Computed values

According to rev-vdW-DF2, Ru(C2H5)Cp(CO)2 adsorbed on Ru(10-11) (remark: some starts fell apart, so it may be short-lived) has a d_min(Ru_ads-Ru_surf) of 2.73 Å, a minimum adsorbate–surface C–Ru distance of 1.98 Å, a minimum adsorbate–surface O–Ru distance of 2.19 Å, a maximum Ru–C bond distance in the adsorbate of 2.36 Å, a max. C-C bond length (adsorbate) of 1.52 Å and a maximum C–O bond distance in the adsorbate of 1.32 Å.